Calculated properties

r2SCAN predicts that M-terbium tantalate has an average QTAIM charge of Tb of 2.27 e, an average QTAIM charge of Ta of 2.95 e and an average QTAIM charge of O of -1.31 e.

r2SCAN gives PdLa₂Ge₃ (Pmm2, #25) an absorptive part ε2 of the interband dielectric function averaged from 800 to 2500 nm of 29.

r2SCAN predicts that CoMg₂Sc₃ (Cmmm, #65) has a calculated band gap of 0.0 eV.

r2SCAN predicts that magnesite (magnesium carbonate) has a C 2p orbital occupancy per atom of 1.4, an occupied C 2p band center relative to the valence band maximum of -5.98 eV, an O 2p orbital occupancy per atom of 4.9 and an occupied O 2p band center relative to the valence band maximum of -3.12 eV.

r2SCAN gives C14 Be₂Mo (P6₃/mmc, #194) a plasma frequency ωp of 3.79 eV, a root mean square (RMS) electron velocity on the Fermi surface of 4.12 ×10⁵ m/s, a ρλ of 15.5 ×10⁻¹⁶ Ω m², a minimum plasma energy ħω_p of 3.37 eV, a largest principal plasma frequency of 4.51 eV and a figure of merit ρλ along the optimal transport axis of 11.4 ×10⁻¹⁶ Ω m².

r²SCAN+rVV10 shifted to the HSE06 gap gives Zr3Sn2Se8 (C2/m) a n (λ = 589 nm, E at 11° to a) of 3.93, a refractive index along the b axis at 589 nm of 3.86 and a refractive index at 589 nm at 29° to the c axis of 4.12.

r²SCAN+rVV10 predicts that YGdRb₂Se₄ (P3̄m1, #164) has a net magnetic moment μ of 0.0 μB/atom.

r2SCAN predicts that Sr2Cu3AuSn4 (P-4m2) has a minimum Cu–Sn interatomic distance of 2.58 angstrom, a minimum Au–Sn interatomic distance of 2.71 angstrom and a minimum Sr–Sn interatomic distance of 3.45 angstrom.

r2SCAN predicts that Zn₆AgLa₂ (Fm3̄m, #225) has an absorption cross section per unit volume of a small sphere in water from 400 to 700 nm of 25 μm²/μm³ and an absorption cross section per unit volume of a small sphere in water from 700 to 1350 nm of 4.3 μm²/μm³.

r2SCAN predicts that Mo₄WNb₃ (P4/mmm, #123) has a mean Bader basin volume V_Bader of Nb of 14.7 Å3, a mean Bader basin volume V_Bader of W of 18.0 Å3 and a mean Bader basin volume V_Bader of Mo of 17.4 Å3.

HSE06 predicts that HfCu₂TeSe₂ (C2/m, #12) has a calculated band gap of 0.8 eV.

r²SCAN+rVV10 predicts that Cs3ThU2Te6 (C2/m) has a density of states at the Fermi energy including spin-orbit interaction of 0.33 per eV per atom.

r2SCAN gives ordered Ti₂In₀.₅Al₀.₅ (C2/m, #12) a density of states at the Fermi level of 0.44 per eV per atom.

r2SCAN predicts that Au₃GeBi (Imma, #74) has a minimum Au–Ge interatomic distance of 2.50 angstrom and a minimum Au–Bi interatomic distance of 3.09 angstrom.

r2SCAN predicts that SnZr₄N₃ (P6₃/mmc, #194) has a mean Bader basin volume V_Bader of Zr of 13.1 Å3, a mean Bader basin volume V_Bader of Sn of 27.0 Å3 and a mean Bader basin volume V_Bader of N of 12.6 Å3.

r²SCAN+rVV10 predicts that CsNb4Br11 (Pmma) has an average QTAIM charge of Cs of 0.86 e, an average QTAIM charge of Nb of 1.37 e and an average QTAIM charge of Br of -0.58 e.

r²SCAN+U gives Fe₇O₂₀P₄ (P1̄, #2) a mean Bader basin volume V_Bader of Fe of 8.0 Å3, a mean Bader basin volume V_Bader of P of 2.7 Å3 and a mean Bader basin volume V_Bader of O of 14.3 Å3.

r²SCAN+U+rVV10 gives CoCd₃Cl₈ (R3̄m, #166) a maximum local spin magnetic moment μ_spin within a sphere of 2.69 Bohr magnetons.

r2SCAN gives In₆IrBa₂ (P3̄m1, #164) a minimum Ir–In interatomic distance of 2.71 angstrom and a minimum Ba–In interatomic distance of 3.52 angstrom.

r2SCAN gives cesium tellurate (Pnma, #62) a linear pressure coefficient of Eg of 75.7 meV/GPa, a calculated dE_g/d ln V of -1.56 eV, a calculated aV (lowest direct gap) of -1.56 eV and a bulk modulus (K) of 20.6 GPa.

r²SCAN with spin–orbit coupling gives K6OSe2 (P-3m1) a valence-band spin splitting Δv of 0.00 meV, a valence-band spin-splitting coefficient α of 0.00 eV Å, a magnitude of the conduction-band spin splitting of 0.00 meV and a conduction band spin splitting parameter αc of 0.00 eV Å.

r2SCAN gives Ru₃V₃Si₂ (R3m, #160) a bulk modulus of 255 GPa.

HSE06 predicts that VLaCa₂N₄ (Pmn2₁, #31) has a calculated band gap of 2.8 eV.

r2SCAN gives Fe₈Si (I4/mmm, #139) a CIELAB lightness L* of 80, a CIELAB red-green coordinate a* of 1, a CIE b* of 4 and a chroma in the CIE L*a*b* colour space of 4.